compound; symmetry; theory; result
rhombohedral AlCr2VO6; R3; r2SCAN; "largest atomic moment 2.39 μB; magnetisation 0.25 T; lead of parallel spins over the best other order -65.2 meV per magnetic atom"
monoclinic PdAg4Au7; P2/m; r2SCAN; "density 15.44 g/cm³; energy above competing phases 10 meV/atom; cohesive energy 3.37 eV/atom; states at Fermi level 0.28 per eV per atom"